compound; space group; case; experiment; functional; result
theta-aluminium oxide; #12; (001) surface plane, 16.4 Å thick film; Al2O3 (phase not stated): mean surface energy = 0.905 J/m² (polycrystal); SevenNet-0 (machine-learned potential); surface energy per unit area 1.32 J m-2
rhombohedral YInGa₂Al₄O₁₂; #146; -; -; SevenNet-0 (machine-learned potential); atomic volume 10.4 Å³ per atom